Crystal & Space group & Case & Theory & Remark & Result \\
\hline
PtB & P4/nmm & - & r²SCAN & doubtful & basal-plane ρ$_{e}$-ph at room temperature 13.30 μΩ cm; electronic MFP λ$_{e}$ (T = 300 K) 6.576 nm \\
RuIr$_{2}$ & I4/mmm & on the lattice of RuPt2 & PBEsol & - & basal-plane ρ$_{e}$-ph at room temperature 7.668 μΩ cm; e-ph resistivity at room temperature (I ∥ c) 10.02 μΩ cm; EPC constant λ 0.503; electronic MFP λ$_{e}$ (T = 300 K) 6.255 nm \\
Nb$_{2}$ZrTiN$_{4}$ & P3m1 & on the lattice of Hf2ZrTiN4 & r²SCAN & - & basal-plane ρ$_{e}$-ph at room temperature 79.06 μΩ cm; e-ph resistivity at room temperature (I ∥ c) 46.03 μΩ cm; EPC constant λ 0.330; electronic MFP λ$_{e}$ (T = 300 K) 5.041 nm \\
Hf$_{4}$AsGaN$_{2}$ & P$\bar{6}$m2 & on the lattice of Hf4AuGaN2 & PBEsol & - & basal-plane ρ$_{e}$-ph at room temperature 34.37 μΩ cm; e-ph resistivity at room temperature (I ∥ c) 66.12 μΩ cm; EPC constant λ 0.457; electronic MFP λ$_{e}$ (T = 300 K) 5.072 nm \\
TiCuAl$_{2}$ & R3m & - & r²SCAN & - & basal-plane ρ$_{e}$-ph at room temperature 15.36 μΩ cm; e-ph resistivity at room temperature (I ∥ c) 87.95 μΩ cm; EPC constant λ 0.281; electronic MFP λ$_{e}$ (T = 300 K) 9.281 nm \\
MgPt$_{4}$AgSb & P4/mmm & - & r²SCAN & - & basal-plane ρ$_{e}$-ph at room temperature 8.051 μΩ cm; e-ph resistivity at room temperature (I ∥ c) 6.633 μΩ cm; EPC constant λ 0.190; electronic MFP λ$_{e}$ (T = 300 K) 20.07 nm \\
MoRh$_{5}$ & P$\bar{6}$2m & on the lattice of MoPd5 & PBEsol & - & basal-plane ρ$_{e}$-ph at room temperature 25.13 μΩ cm; e-ph resistivity at room temperature (I ∥ c) 14.70 μΩ cm; EPC constant λ 0.413; electronic MFP λ$_{e}$ (T = 300 K) 4.551 nm \\
Ga$_{2}$NAs & P3m1 & +0.5% biaxial strain in the (0001) plane & r²SCAN & - & basal-plane ρ$_{e}$-ph at room temperature 41.58 μΩ cm; e-ph resistivity at room temperature (I ∥ c) 68.41 μΩ cm; EPC constant λ 0.244; electronic MFP λ$_{e}$ (T = 300 K) 14.05 nm \\